First-principles data

According to GGA-PBE, Hf2CoNi3Si4 in C222 (-0.75% biaxial strain in the (100) plane) has a computed VBM–CBM gap of 0.00 eV.